First-principles data

Within transition-state theory on r2SCAN+rVV10, the reaction [C4H9S]* + MoO2Cl2 → Cl* + [C4H9S]MoO2Cl at a full inhibitor layer of butanethiol (bound by BuSH + F* → C4H9S* + HF; 4.2 per nm²) on a-HfO2 with 6.7 F/nm² (1.19 nm² supercell, gas pressure 10 Pa) (remark: not checked against measurements; an unconfirmed saddle; one patch of a glass that a learned potential made; the slab has a lower form; with estimated vibrations) is found to have a log10 of the net rate per site in s⁻¹ at 250 °C, ignoring competing reactions of 3.1, a log10 of the net rate per site in s⁻¹ at 400 °C, ignoring competing reactions of 3.2 and a log10 of the net rate per site in s⁻¹ at 550 °C, ignoring competing reactions of 2.6.